DFT results

a free-standing (0001) film of 6 cation layers cut from wurtzite (P63mc) GaN, 2×2 cell, with 2 × (NH2⁻ added on the positive face and H⁺ added on the negative face) per 35 Å² cell / r2SCAN+rVV10 (remark: not checked against measurements; includes the effect of the field from its faces' net charge) / excess normal force per unit width per face along the 6.37 Å cell edge (positive in tension) -2.36 N/m / excess in-plane normal force per unit width per face perpendicular to the 6.37 Å cell edge (positive in tension) -1.71 N/m / magnitude of the excess stress σxy per face (x along the 6.37 Å cell edge) 0.51 N/m